Simulation summary

r²SCAN run on initially bare Cu(111), then modified (added O: 6.1 per nm²), recoil ejection of CuO from the surface, kick along the outward normal to the group CuO as a whole with ligands that it shared with its neighbours, which has 9 Cu-Cu and 2 O-Cu bonds to the surface and whose Cu lies 1.13 Å below the highest atom, 0.66 nm² cell at 0 K finished: mean Cu-Cu bond length between it and the surface before the kick = 2.53 Å, mean O-Cu bond length between it and the substrate before the kick = 1.87 Å, pre-kick Cu-O bond length in the group = 1.87 Å, net charge of the group from Bader analysis before the impulse = -0.64 e, QTAIM charge of the kicked Cu atom prior to the kick = 0.29 e, pre-recoil average Bader net charge of the copper atoms bonded to it = 0.20 e